Simulation summary

At the DFT (r2SCAN) level, Au on W's site in WSi2 in I4/mmm shows a q<sub>Bader</sub>(Au) of -0.83 e, a local magnetic moment on Au of 0.0 μB, a defect relaxation volume of 6.5 Å³, a closest Au-Si contact of 2.67 angstrom and a closest Au-W contact of 3.22 angstrom.
At the DFT (r2SCAN) level, Au on Si's site in alpha-quartz SiO2 in P3221 (charge -1, atom: Au with 4 O at 1.94 to 1.96 Å, part of the defect) shows a QTAIM atomic charge of Au in the ground state of 1.26 e.